DFT results

r2SCAN gives the Hf–vacancy complex (Hf_{Zr}–V_{O}) in monoclinic zirconia (+2 charge state, on the oxygen site with 3 zirconium neighbors between 2.05 and 2.16 Å) (remark: such values missed their lab check) an initial-state O 1s core-level shift ΔEB with respect to the perfect crystal for the atom at 4.9 Å from the defect centre of 0.52 eV and an initial-state O 1s core-level shift ΔEB with respect to the perfect crystal for the atom at 5.2 Å from the defect centre of 0.62 eV.
r2SCAN gives the Lu–Ti complex (Lu_{Hf}–Ti_{Hf}) in monoclinic hafnium oxide (defect charge of -1) (remark: such values missed their lab check) an initial-state O 1s core-level shift ΔEB with respect to the perfect crystal for the atom at 0.7 Å from the defect centre of 0.12 eV, an initial-state O 1s core-level shift ΔEB with respect to the perfect crystal for the atom at 2.3 Å from the defect centre of 0.01 eV, an initial-state O 1s core-level shift ΔEB with respect to the perfect crystal for the atom at 2.4 Å from the defect centre of 0.07 eV, an initial-state O 1s core-level shift ΔEB with respect to the perfect crystal for the atom at 2.5 Å from the defect centre of -0.37 eV, an initial-state O 1s core-level shift ΔEB with respect to the perfect crystal for the atom at 2.9 Å from the defect centre of -0.54 eV and an oxygen 1s initial-state core-level shift (CLS) in binding energy with respect to the pristine crystal, for the one atom with the lower value among 2 inequivalent types 3.0 Å from the center of the defect of -0.41 eV.
r2SCAN predicts that the Mg–Sr complex (Mg_{Hf}–Sr_{Hf}) in ordered Hf0.5Zr0.5O2 in Pc, no. 7 (polar orthorhombic, layer-by-layer Hf/Zr ordering on (001), defect charge 0) (remark: such values missed their lab check) has an initial-state ΔEB(O 1s), defective minus perfect crystal, for a single atom 3.8 Å from the defect centre (highest signed value of 3 site types there) of 2.89 eV, an initial-state O 1s core-level shift ΔEB with respect to the perfect crystal for the atom at 4.1 Å from the defect centre of -0.45 eV and an initial-state O 1s core-level shift ΔEB with respect to the perfect crystal for the atom at 4.3 Å from the defect centre of -0.34 eV.